Calculated properties

* amorphous InZnO_x (In/Zn = 5/1), O atom (bonded to 3 In and 1 Zn; 3.86 Å from the defect) at an O vacancy (charge +2; the missing O was bonded to 3 In; nearest metals In at 1.9 Å, In at 2.0 Å, In at 2.2 Å, In at 3.7 Å and In at 3.9 Å): r²SCAN (remark: not checked against measurements; a learned potential made the glass; without the cell's charged background, about 0.2 eV higher per unit of positive charge; with the core hole its sign may differ) initial-state O 1s binding-energy shift (relative to its element's mean in the defect-free film) -0.03 eV, initial-state O 1s binding-energy shift (relative to the same atom without the defect) 0.02 eV
* K_Ca–V_O co-doped perovskite CaTiO₃ (2 K_Ca and 1 V_O in 8 formula units), Pm-symmetry configuration, lowest in energy of those found, stress σ = 0, pseudocubic directions with c ≥ b ≥ a: PBEsol (remark: not checked against measurements; the perovskite cell's tilts and polarity may come from its cation order; includes local shifts around the defects) mean polar displacement of Ti along a 0.000 Å, mean polar displacement of Ti along b 0.017 Å, mean polar displacement of Ti along c 0.083 Å
* amorphous indium titanium oxide (In:Ti = 5:1 in atomic ratio) with interstitial hydrogen, S2 (155-atom structural model): HSE06 (remark: a learned potential made the glass; the activation energy is too high, to judge by measurements on In-Ga-Zn oxides) long-range migration barrier from the deepest site (charge +1) 1.55 eV
* N/NiSi(010) (coverage 14.2 atoms nm⁻², clean starting surface, Pnma cell with b shortest), 1.13 nm² surface cell: r2SCAN+rVV10 (remark: a rebuilt layer, which a real surface needn't reach; from a provisional projection; the starting surface has a lower form) mean ICOHP of the intact back bonds to Ni before the modification (lifted surface Si bonded to 3 N of the added atoms) -2.23 eV, mean ICOHP of the intact back bonds to Ni after the modification (lifted surface Si bonded to 3 N of the added atoms) -1.81 eV
* monoclinic HfO₂, Cuᵢ-La(Hf) pair, lowest formation energy configuration for each q: r²SCAN (remark: not checked against measurements) lowest principal value of the elastic dipole (positive if it expands the crystal) (charge 0) 16.0 eV, middle principal value of the elastic dipole (positive if it expands the crystal) (charge 0) 22.8 eV, highest principal value of the elastic dipole (positive if it expands the crystal) (charge 0) 34.1 eV
* one Cs atom on free-standing monolayer 1T-HfSe2 with two Se vacancies, one in each face and as close as they can be, at the transition state for passing through: r2SCAN+rVV10 (remark: the spin state depends on the k-mesh) Hirshfeld moment of Cs 0.03 μB, net spin moment 3 μB
* reaction MoCp2Cl2* → MoCpCl2* + (Cp)* on Mo(110) precovered with 9.1 CO per nm², surface cell area 1.75 nm²: harmonic transition-state theory on optB88-vdW//rev-vdW-DF2 (remark: the same calculation in rev-vdW-DF2 missed its lab check on clean surfaces' barriers; an adsorbed state may be short-lived; the barrier may be far too high, as the path may not begin at the reactant's lowest pose; no saddle, and the path may rise further; may be too fast, as any rise to the separated fragments isn't counted) log10 of the forward rate constant in s⁻¹ (200 °C) 2.1, log10 of the forward rate constant in s⁻¹ (300 °C) 4.2, log10 of the forward rate constant in s⁻¹ (400 °C) 5.7
* Mo(CO)* on tetragonal MoSi₂(110) (Mo/Si termination): RPBE//rev-vdW-DF2 (remark: the same calculation in rev-vdW-DF2 missed its lab check; some starts fell apart, so it may be short-lived) formation energy (against Mo(s), CH4(g), H2O(g) and H2(g)) 3.09 eV
* gas-phase protolysis TaH3Cp2 + N2H4 → TaH2(NH2NH)Cp2 + H2: transition-state theory with Eckart tunneling on r2SCAN-D4//ωB97X-D3(BJ) (remark: the same calculation in ωB97M-V missed its lab check on rates; part of the path wasn't followed, so the barrier may be higher) log10 of the rate constant in cm³ molecule⁻¹ s⁻¹ (100 °C, high-pressure limit) -40.6, log10 of the rate constant in cm³ molecule⁻¹ s⁻¹ (200 °C, high-pressure limit) -35.0, log10 of the rate constant in cm³ molecule⁻¹ s⁻¹ (300 °C, high-pressure limit) -31.3, log10 of the rate constant in cm³ molecule⁻¹ s⁻¹ (400 °C, high-pressure limit) -28.7
* the reaction CH3OH* + F* → CH3O* + HF* on Ru(0001) precovered with 11.8 F per nm², 1.02 nm² cell: optB88-vdW//rev-vdW-DF2 (remark: not checked against measurements; an adsorbed state may be short-lived) reaction energy (each species adsorbed separately) -0.20 eV
* otherwise bare AlAs(110), reaction In(CH3)2* → InCH3* + CH3(g) (desorption of a radical) at a surface As atom, 1.36 nm² surface cell: RPBE//r2SCAN+rVV10 (remark: not checked against measurements) desorption energy 1.60 eV
* TiF4 adsorbed on Al-terminated γ-TiAl(110) precovered with 6.6 C2H5 per nm², surface cell area 1.37 nm²: rev-vdW-DF2 (remark: the surface itself rearranges; the layer rearranges into a higher form than its reference, and a lower one may exist; may include a further rebuilding of the surface) net Bader charge on the adsorbate -1.48 e, work function change on adsorption 0.09 eV, highest harmonic wavenumber of the adsorbate 599 cm-1
* polar orthorhombic Hf₀.₅Zr₀.₅O₂ (No. 29) with 3.12% of the anions replaced by N and 1.56% of the O sites vacant to balance charge, biaxially strained (-2%) (001) film, single Hf₁₆Zr₁₆O₆₁N₂ SQS, coherent polarization reversal through the tetragonal structure: HSE06 on r2SCAN+rVV10 geometries theoretical band gap (at the transition state) 4.87 eV
* Ge at the Σ13 (320)[001] symmetric tilt grain boundary in fcc Cu, solute on the roomiest Cu site, 0.69 nm² of boundary per solute atom: r²SCAN (remark: this method missed its lab check) segregation energy from a substitutional site in bulk Cu (negative if bound) -0.20 eV
* β-Si₃N₄, Ti(Si)-C(Si) pair, net charge 0 e: r²SCAN Bader charge of Si (mean over 2 atoms 3.2 Å from the defect's centre) 3.07 e, Bader charge of N (one atom 3.3 Å from the defect's centre) -2.29 e, Bader charge of Si (one atom 3.4 Å from the defect's centre) 3.09 e, Bader charge of Si (mean over 2 atoms 4.1 Å from the defect's centre) 3.08 e
* adsorbed tungsten cluster of 2 atoms on clean monoclinic WO₃(001), no reaction with the surface: PBEsol (remark: the same calculation in r2SCAN+rVV10 missed its lab check; an atom lies within the surface; may include a change of the surface itself; rests on an intact structure that is metastable against reacting with the surface) energy of the heaped or upright form less the flat-lying form 0.16 eV
* H:Si(100)-2×1 with both atoms of every dimer singly terminated, reaction Si-H* + BEt3 → Si-BEt2* + C2H6 (ligand exchange on a hydrogen-ended surface), 1.18 nm² supercell: HSE06-D3(BJ)//r2SCAN+rVV10 (remark: not checked against measurements) adsorption energy before reaction (negative if bound) -0.57 eV, reaction energy (from the separated reactants to the separated products) -0.41 eV, reaction energy (from the separated reactants to the separated products, at the best site found) -0.47 eV, reaction energy (from the separated reactants to the adsorbed products, before desorption) -0.62 eV, desorption energy of the gaseous product 0.22 eV
* Ge(110) with one F bonded to every outermost Ge atom, etch step (*Ge)GeF3 + F(g) → *Ge• + GeF4(g) (F• breaking the last Ge-Ge back bond; once the site has reacted with 2 F2), 1.36 nm² surface cell: RPBE//r2SCAN+rVV10 (remark: not checked against measurements; other bonds change too) reaction energy (from the separated reactants to the separated products) -4.79 eV, reaction energy (from the separated reactants to the adsorbed products, before desorption) -4.35 eV, desorption energy of the gaseous product -0.44 eV
* first transition state in the aqueous cleavage of the Si-H bond of SiH(SiH3)2-H (a cluster model of silicon) by F⁻, 6 further explicit waters, etchant at 1 mol/L, associative path; at this point: Si-F forms: ωB97M-V/SMD//B3LYP-D4 Si-H Wiberg bond order (bond to the leaving group) 0.92, intrinsic atomic orbital charge on the central Si 0.42 e, intrinsic atomic orbital charge on the leaving H -0.15 e, Si-F Wiberg bond order (forming bond) 0.20
* AlIr (space group Pm3̄m, #221), O at a vacancy of Ir near Ir on Al's site: LAK + defect scattering theory (remark: not checked against measurements; spin-orbit coupling would change it) residual resistivity in the dilute limit 127 μΩ cm per at.%
* hydroxylated anatase TiO₂(001) surface (4.7 terminal OH/nm²), C atom (bonded to 3 H and Al; one of 2 alike) of intact adsorbed AlMe2Cl, surface concentration Γ = 0.78 nm⁻²: r2SCAN ΔSCF on r2SCAN+rVV10 geometries (remark: its lab check passed, but had no case like this; the real surface's full reconstruction is left out; at best metastable, as a reacted form is lower) core-level C 1s binding energy (from the vacuum level of the adsorbate-free surface, calibrated to one measured line) 288.35 eV
* cassiterite (SnO₂), Cuᵢ, q = +2, spin 1/2, defects at 1×10²⁶ m⁻³, phonon-electron scattering omitted, mean over crystal directions: HSE06 (partly with r2SCAN force constants) + T-matrix and Boltzmann transport (remark: the same calculation in r2SCAN missed its lab check on dopants that give free carriers; the defect's scattering is probably a little low; leaves out scattering by the defect's spin or reorientation) lattice thermal conductivity at 300 K (free paths limited by boundaries to 20 nm) 9.41 W/(m K), lattice thermal conductivity at 300 K (free paths limited by boundaries to 100 nm) 15.4 W/(m K), lattice thermal conductivity at 300 K (free paths limited by boundaries to 1000 nm) 22.8 W/(m K)
* Al(acac) adsorbed on Al/Ru-terminated RuAl(110), acac: acetylacetonate: r2SCAN+rVV10//rev-vdW-DF2 (remark: the same calculation in rev-vdW-DF2 missed its lab check; the slab's lower magnetic state isn't used) formation energy (against Al(s), CH4(g), H2O(g) and H2(g)) 2.54 eV
* tetragonal SrTiO₃(001) with a SrO top layer, originally bare, after O-to-F substitution of 2.5 O per nm² at 2 F per replaced O, 1.21 nm² surface cell: rev-vdW-DF2//r2SCAN+rVV10 shift of the vacuum level from the unmodified surface (against the potential deep in the slab) 1.81 eV
* WN (space group Pm-3m), Ge migration by the interstitial mechanism: RPBE on r2SCAN geometries (remark: not checked against measurements) migration barrier (in all three dimensions) 4.61 eV, solution energy at the highest saddle (against bulk Ge) 7.46 eV
* missing oxygen atom near the interface of o-HfO₂(100) on a-Al₂O₃, interface 1, depth 4.2 Å into a-Al₂O₃, 3 aluminum neighbors: TASK (remark: one site in one model; not converged with the cell's size; a lower structure may be missing; the same calculation in HSE06 missed its lab check) effective correlation energy U (charge +1) -0.68 eV
* Mo₃Si (space group Pm3̄n, #223), Crᵢ: r²SCAN (remark: not checked against measurements) solution energy (against bulk Cr) 6.21 eV
* F-terminated Si₀.₅Ge₀.₅(100)-(2×1) with one F per dimer atom, etch step F2(g) → F (on a further Ge and a further Si) + F (on the site's neighbour Si), with the surface's Ge-Si parted (the first reaction of F2 near the Ge-Si dimer bond of (*Ge)(*Si)(*SiF)GeF), at a site with one Ge that starts bonded to F at 1.75, Si at 2.40, Si at 2.47 and Ge at 2.44 Å, 1.22 nm² cell: r2SCAN+rVV10 (remark: one random arrangement of the alloy) zero-point correction to the adsorption energy before reaction 0.03 eV, zero-point correction to the reaction energy (from the separated reactants to the product) 0.05 eV
* hydroxylated wurtzite ZnO(0001), with 5.6 bridging OH per nm², ordered monolayer of the silanetriol C6H8O3Si (O-H* + R-Si(OH)3 → O-Si(OH)2R* + H2O, R = phenyl), surface density 3.7 molecules per nm², 2 in each cell: BEEF-vdW on rev-vdW-DF2 geometries (remark: this kind of calculation missed its lab check; the polar slab has an unscreened field; such changes were mostly too negative; the silanes aren't cross-linked; protons moved, so the layer isn't quite the equation's product; includes a rearrangement of the surface) change in work function on coating (the step in the vacuum level, with no band bending) 1.38 eV
* gaseous Nb(OH)4, name: tetrahydroxoniobium: binary-encounter-Bethe (BEB) theory on G0W0 levels//ωB97X-D3(BJ) (remark: not checked against measurements) peak total electron-impact ionization cross section 13.7 Å², electron energy at the peak of the ionization cross section 87 eV
* SiHF₂ adsorbed on the Si/Ti-terminated Ti₅Si₃(0001) surface: r2SCAN+rVV10//rev-vdW-DF2 (remark: the same calculation in rev-vdW-DF2 missed its lab check; run without spin, with rev-vdW-DF2's change with spin added; the program warned about an electronic state) formation energy (against HF(g), SiH4(g) and H2(g)) -4.58 eV
* Pca2₁ HfO₂ with Mg on 6.25% and Nb on 12.5% of the cation sites, σ = 0, Hf₂₆Nb₄Mg₂O₆₄ SQS (one configuration), monodomain, direction 1 = longest axis, direction 3 = +P defined from the fluorite structure: r²SCAN (remark: not checked against measurements) elastic constant C44 88 GPa, elastic constant C55 80 GPa, elastic constant C66 123 GPa